Simulation summary

Compound	Symmetry	Case	Theory	Remark	Result
α-Al2O3	#167	gadolinium incorporated on the aluminum sublattice (Gd_Al), neutral, 1e20 defects/cm³, averaged over directions	r2SCAN + T-matrix and Boltzmann transport	this method missed its lab check; may not be converged in the phonon mesh	lattice thermal conductivity κL at 200 K 37.5 W/(m K); lattice thermal conductivity κL at 400 K 19.5 W/(m K); lattice thermal conductivity κL at 600 K 13.8 W/(m K)
bare Mo(110)	-	reaction MoO2Cl2 → MoO2Cl* + Cl* at a full inhibitor layer of methoxytrimethylsilane (bound by SiMe3(OMe) → SiC4H11O* + ½ H2; 2.6 per nm²), 1.54 nm² cell	r2SCAN+rVV10	an unconfirmed saddle	shorter active Mo-Cl distance in the transition state 2.52 Å; transition-state Mo-Cl distance of the reacting pairs, longer of the two 2.80 Å; distance between the two reacting molybdenum atoms at the transition state 2.61 Å
α-cristobalite SiO2(101) with 4.9 single silanols per nm²	-	band of the rock of CH3 bonded to O (6 modes per cell) at the reacting site after the step O-H* + Hf(OMe)4 → O-Hf(OMe)3* + MeOH, 1.6 nm² cell	DFT (PBEsol)	such values missed their lab check in r2SCAN+rVV10; the product may have lower forms	intensity-weighted band centre (harmonic) 1138 cm^-1
amorphous WO3 slab with a surface OH density of 4.1 per nm², modeling the native oxide on tungsten	-	reaction Ru(PhEt)(Et-chd) → Ru(PhEt)* + Et-chd (Ru(PhEt)(Et-chd) = (1-ethyl-1,4-cyclohexadiene)(ethylbenzene)ruthenium), 1.46 nm² cell	HSE06-D3(BJ)//r2SCAN+rVV10	not checked against measurements; its electronic state is in doubt; may be too low, as electrons probably enter the slab's coarsely sampled conduction band; one patch of a glass that a learned potential made	net reaction energy with reactants and products at infinite separation -0.43 eV
cubic PtAl	#198	freestanding 0.56 nm (111) film, 8 atomic layers, unlike faces with the top one Pt-terminated and cut 0.87 Å above the next Al layer, 300 K, current along [10-1]	r2SCAN meta-GGA	not checked against measurements	ballistic Landauer conductance per width 3.31 G₀/nm; ballistic electrical conductance divided by cross-section area 0.455 ×10¹⁵ S/m²; area-normalized ballistic conductance relative to bulk 2.32; relative conductivity σ/σ_bulk (constant-τ approximation, same τ for both) 1.76
amorphous InGaZnO_x (In/Ga/Zn molar ratio 1/3/2)	-	O atom (bonded to 1 In, 1 Ga and 1 Zn; 3.14 Å from the defect) at an O vacancy holding one H (charge +1; as H on metal; the missing O was bonded to 1 In and 2 Ga; nearest metals Ga at 1.9 Å, Ga at 1.9 Å, In at 2.7 Å, Zn at 3.4 Å and In at 3.5 Å)	LAK on r2SCAN geometries	such values missed their lab check; a learned potential made the glass	NQCC C_Q for ¹⁷O 5.27 MHz
the reaction MoF6* → MoF5* + F* on Si-terminated tetragonal MoSi2(112) precovered with 9.7 F per nm²	-	1.24 nm² cell	harmonic transition-state theory on rev-vdW-DF2	this method missed its lab check on clean surfaces' barriers; the surface itself rearranges; the layer rearranges into a higher form than its reference, and a lower one may exist; an adsorbed state may be short-lived; the barrier may be too high, as the path starts above the reactants' lowest state; may include a further rebuilding of the surface	log10 of the forward rate constant in s⁻¹ at 200 °C 9.1; log10 of the forward rate constant in s⁻¹ at 300 °C 9.7; log10 of the forward rate constant in s⁻¹ at 400 °C 10.2
bare Ru(0001)	-	reaction RuCp2 → C10H9Ru* + H* (by C-H scission; RuCp2 = bis(cyclopentadienyl)ruthenium) at a full inhibitor layer of (dimethylamino)trimethylsilane (bound by SiMe3(NMe2) → SiC5H14N* + ½ H2; 1.9 per nm²), 1.57 nm² cell	rev-vdW-DF2//r2SCAN+rVV10	not checked against measurements; an unconfirmed saddle; the inhibitors move aside, over an unknown barrier	ETS − E(separated reactants) -0.05 eV; activation barrier from the adsorbed state 0.43 eV; ETS(inhibited) − ETS(uninhibited), each at its best site 1.67 eV
rhombohedral AgMo6Se8	#148	-	r2SCAN meta-GGA	-	a-axis length of the hexagonal cell 9.812 Å; hexagonal lattice constant c 11.340 Å
CH3Cl on Co/Si-terminated CoSi2(110)	-	-	r2SCAN+rVV10//rev-vdW-DF2	the same calculation in rev-vdW-DF2 missed its lab check	surface binding energy of the adsorbate, Eb (negative if bound) -0.62 eV; formation energy w.r.t. CH4(g) + HCl(g) + H2(g) 0.32 eV
bare W(110)	-	pyridine adsorbed, 1.13 nm² cell	r2SCAN+rVV10	-	dipole moment change per cell upon adsorption (positive end outward = positive) 0.43 e Å; adsorbate-induced work function shift -0.70 eV; zero-point energy correction to the adsorption energy -0.09 eV; harmonic adsorption entropy at 250 °C and 1 bar -197 J/(mol K)
amorphous phase of InGaZnO4 (270 K/ps quench)	-	O atom (bonded to 3 In and 1 Ga at 1.87 to 2.33 Å), defect-free, quenched sample 3	r2SCAN with semicore states	such values missed their lab check; a learned potential made the glass	NQCC C_Q for ¹⁷O 2.68 MHz
hexagonal Au2InGa2	#194	r2SCAN structure	LAK	-	vF (Fermi-surface average) 11.1 ×10⁵ m/s
amorphous In-Ga-Zn oxide (In:Ga:Zn = 2:1:1)	-	In atom (bonded to 6 O; 3.88 Å from the defect) at interstitial H (charge -1; as H on metal; nearest metals In at 1.9 Å, In at 2.0 Å, Ga at 3.2 Å, Ga at 3.3 Å and In at 3.3 Å)	r2SCAN meta-GGA	such values missed their lab check, which had only other elements; a learned potential made the glass; usually not the lowest form at this charge	¹¹⁵In quadrupolar coupling constant C_Q 316 MHz; EFG tensor asymmetry 0.85
amorphous InGaZnO_x (In/Ga/Zn molar ratio 3/1/1)	-	O atom (bonded to 1 In, 1 Ga and 1 Zn at 1.87 to 2.10 Å), defect-free, quenched sample 4	HSE06 on r2SCAN geometries	such values missed their lab check; a learned potential made the glass	NQCC C_Q for ¹⁷O 4.42 MHz
the aqueous conversion of [Ga(C6H5O7)(OH)(H2O)2]⁻ (octahedral, singlet, ligand bound by 1 alcohol O and 2 carboxyl O, protonated at carboxyl O) to [Ga(C6H5O7)(OH)(H2O)]⁻ (trigonal bipyramidal, singlet, ligand bound by 1 alcohol O and 2 carboxyl O, protonated at carboxyl O)	-	balanced by liquid water; ligand, in any protonation state: citrate	r2SCAN-D4/SMD//B3LYP-D4 with no outer waters	not checked against measurements	standard Gibbs free energy change at 25 °C 3.5 kJ mol⁻¹
free-standing slab model of the (100) surface of polar orthorhombic Pmn2_1 HfO2 containing 5 cation layers	-	indexed on a 3.4 × 5.1 × 3.8 Å cell, bare	r2SCAN+rVV10	the same calculation in HSE06 missed its lab check; the k-mesh can miss a band edge	mean bulk-based ionization potential (IP) of the top and bottom surfaces 5.63 eV
cubic Ge	#227	under a constant hydrostatic pressure of 4 GPa, in shear on (111) along [11-2], other stresses relaxed, stress and strain counted from the hydrostatic state	RPBE	-	true shear stress τ at γ = 21% 4.68 GPa; true shear stress τ at γ = 24.5% 4.71 GPa; true shear stress τ at γ = 28% 4.57 GPa
reaction 8 NiSi2(s) + Ni(PF3)4(g) → 9 NiSi(s) + 4 SiP(s) + 3 SiF4(g)	-	-	optB88-vdW//rev-vdW-DF2	this method missed its lab check, putting depositions too far uphill	electronic energy change of the reaction, ΔE -11.24 eV; reaction free energy ΔG(T = 200 °C, pi = 1 bar for each gas) -12.45 eV; reaction free energy ΔG(T = 300 °C, pi = 1 bar for each gas) -12.67 eV; reaction free energy ΔG(T = 400 °C, pi = 1 bar for each gas) -12.89 eV
elementary step CH3NCH2* → CH3NCH* + H* on the Ni-terminated (100) surface of δ-Ni2Si (axes b < a < c)	-	-	harmonic transition-state theory on r2SCAN+rVV10//rev-vdW-DF2	the same calculation in rev-vdW-DF2 missed its lab check on barriers	log10 of the forward rate constant in s⁻¹ at 200 °C 10.0; log10 of the forward rate constant in s⁻¹ at 300 °C 10.4; log10 of the forward rate constant in s⁻¹ at 400 °C 10.6; lg(k_rev/s⁻¹) at 300 °C, site-normalised, unit coverages 9.1; log10 γ at 300 °C, γ = reaction probability per gas-surface collision 0.0
gas-phase dissociation Mo(NtBu)H⁻ → MoH + NtBu⁻	-	-	ωB97M-V//ωB97X-D3(BJ)	not checked against measurements; a ground state's spin is unsure	reaction energy for dissociation at 0 K 4.61 eV
L12 TaIr3	#221	(111) top surface, current in that plane and perpendicular to [10-1], single crystal with fully diffuse surfaces	r2SCAN + a Boltzmann size-effect model	not checked against measurements; its bulk resistivity comes from a calculation that missed its lab check	electrical resistivity at T = 295 K for a square cross-section interconnect line with 5 nm width 34.0 μΩ-cm; electrical resistivity at T = 295 K for a square cross-section interconnect line with 10 nm width 21.2 μΩ-cm; electrical resistivity at T = 295 K for a square cross-section interconnect line with 20 nm width 14.6 μΩ-cm
gaseous GeMe2(iPr)	-	name: isopropyldimethylgermanium	binary-encounter-Bethe (BEB) theory on Hartree-Fock orbitals with an ωB97M-V threshold	not checked against measurements	⟨σ_ion v⟩ for Maxwellian electrons at kT_e = 2 eV 8.3e-16 m³/s; ⟨σ_ion v⟩ for Maxwellian electrons at kT_e = 3 eV 4.8e-15 m³/s; ⟨σ_ion v⟩ for Maxwellian electrons at kT_e = 5 eV 2.7e-14 m³/s; ⟨σ_ion v⟩ for Maxwellian electrons at kT_e = 10 eV 1.3e-13 m³/s
electron-attachment-induced fragmentation of vapor-phase ReI4 into ReI3⁻ and neutral I	-	-	ωB97M-V//ωB97X-D3(BJ)	not checked against measurements	thermochemical threshold Eth(0 K) -1.11 eV